DFT results

isolated neutral S–Re atom pair, lowest-energy state found, zero impact parameter, as a function of c.m. collision energy; scalar-relativistic Hartree-Fock (remark: not checked against measurements); distance of closest approach at 300 eV 0.822 Å; distance of closest approach at 1000 eV 0.584 Å; distance of closest approach at 3000 eV 0.4123 Å
an isolated pair of neutral Ge and Hf atoms, lowest electronic state found, head-on collision, by centre-of-mass energy; scalar-relativistic MP2 (remark: not checked against measurements; lacks spin-orbit coupling, which matters here; less sure, as one determinant describes the pair poorly); distance of closest approach at 1 eV 1.867 Å; distance of closest approach at 3 eV 1.772 Å; distance of closest approach at 10 eV 1.605 Å
an isolated pair of neutral Sc and Ta atoms, lowest electronic state found, head-on collision, by centre-of-mass energy; scalar-relativistic Hartree-Fock (remark: not checked against measurements; lacks spin-orbit coupling, which matters here); distance of closest approach at 3 eV 1.991 Å; distance of closest approach at 10 eV 1.630 Å; distance of closest approach at 30 eV 1.365 Å; distance of closest approach at 100 eV 1.080 Å
isolated neutral Ru–La atom pair, lowest-energy state found, zero impact parameter, as a function of c.m. collision energy; scalar-relativistic ωB97M-V (remark: not checked against measurements); distance of closest approach at 1000 eV 0.715 Å; distance of closest approach at 3000 eV 0.519 Å
isolated neutral Y–In atom pair, lowest-energy state found, zero impact parameter, as a function of c.m. collision energy; scalar-relativistic LDA (remark: not checked against measurements); distance of closest approach at 1 eV 2.171 Å; distance of closest approach at 3 eV 2.026 Å; distance of closest approach at 10 eV 1.778 Å; distance of closest approach at 30 eV 1.503 Å; distance of closest approach at 100 eV 1.192 Å; distance of closest approach at 300 eV 0.932 Å
isolated neutral Ne–Pb atom pair, lowest-energy state found, zero impact parameter, as a function of c.m. collision energy; scalar-relativistic CCSD(T) (remark: not checked against measurements); distance of closest approach at 300 eV 0.770 Å; distance of closest approach at 1000 eV 0.540 Å; distance of closest approach at 3000 eV 0.3689 Å
isolated neutral Ga–Ag atom pair, lowest-energy state found, zero impact parameter, as a function of c.m. collision energy; scalar-relativistic CCSD(T) (remark: not checked against measurements); distance of closest approach at 1 eV 1.865 Å; distance of closest approach at 3 eV 1.763 Å; distance of closest approach at 10 eV 1.577 Å; distance of closest approach at 30 eV 1.360 Å; distance of closest approach at 100 eV 1.107 Å; distance of closest approach at 300 eV 0.866 Å
isolated neutral As–Cd atom pair, lowest-energy state found, zero impact parameter, as a function of c.m. collision energy; scalar-relativistic CCSD(T) (remark: not checked against measurements); distance of closest approach at 1 eV 2.169 Å; distance of closest approach at 3 eV 1.928 Å; distance of closest approach at 10 eV 1.656 Å; distance of closest approach at 30 eV 1.397 Å; distance of closest approach at 100 eV 1.124 Å; distance of closest approach at 300 eV 0.894 Å